Computed values

Bi2Fe2O5 (space group P-3) / r2SCAN+U+rVV10 / calculated density: 8.28 g/cc / decomposition energy (negative if stable): 78 meV per atom / DOS at EF: 0.05 per eV per atom
MgS₆Sc₂Ta (space group I-4m2), no spin / r2SCAN+rVV10 / calculated density: 3.85 g/cc / E_coh: 5.46 eV/atom
Fe₂GaGe (space group I4/mmm) / r2SCAN / calculated density: 8.08 g/cc / decomposition energy (negative if stable): 229 meV per atom / E_coh: 3.88 eV/atom / DOS at EF: 0.59 per eV per atom
LaMo₃N₅ (space group P2₁) / r2SCAN / calculated density: 7.46 g/cc / decomposition energy (negative if stable): -61 meV per atom / E_coh: 5.93 eV/atom / DOS at EF: 0.15 per eV per atom